Simulation summary

crystal & symmetry & case & method & result \\
\hline
monoclinic scandium indium gallium nitride (Sc2In3GaN6) & C2/m & - & HISS+SOC & calculated minimum direct energy gap 2.401 eV \\
tetragonal intermetallic ZrPd2 & I4/mmm & neutral C_i, 27-atom host supercell, Zr-rich regime & DFT-PBEsol & defect formation enthalpy ΔHf 1.0 eV \\
tetragonal lanthanum cobalt platinum arsenide (La2Co3PtAs4) & P-4m2 & neutral La_Co (4-fold site), relative to the pure elements, supercell of 30 atoms & DFT-PBEsol & defect formation enthalpy ΔHf 0.5 eV \\
orthorhombic ordered Cd0.5Zn0.5S & Pmc21 & (110) surface plane, 3.4 Å thin film & DFT-PBEsol & γ_surf 0.3 J/m² \\